r2SCAN+rVV10 predicts that polar orthorhombic ZrO₂ with C substituting for 6.25% of the cations (stress-free, one quasi-random Zr30C2O64 cell) has a mean Born effective charge on C atoms of 2.56 e, a mean Born effective charge on Zr atoms of 5.33 e and a mean Born effective charge on O atoms of -2.58 e. r2SCAN+rVV10 gives polar orthorhombic (Pca21) ZrO2 with C on 3.12% of the cation sites (stress-free, one quasi-random Zr31CO64 cell) a mean Born effective charge on C atoms of 2.54 e, a mean Born effective charge on Zr atoms of 5.35 e and a mean Born effective charge on O atoms of -2.63 e. r2SCAN+rVV10 predicts that wurtzite AlN in which Si replaces 2.08% of the cations and C replaces 2.08% of the anions (stress-free, one quasi-random Al47SiCN47 cell) has an average Z*_Born(C) for directions perpendicular to c of -2.59 e and a Z*33(C), mean, with axis 3 along c of -2.65 e. r2SCAN+rVV10 predicts that wurtzite AlN in which Si replaces 4.17% of the cations and C replaces 4.17% of the anions (stress-free, one quasi-random Al46Si2C2N46 cell) has an average Z*_Born(C) for directions perpendicular to c of -2.60 e and a Z*33(C), mean, with axis 3 along c of -2.65 e.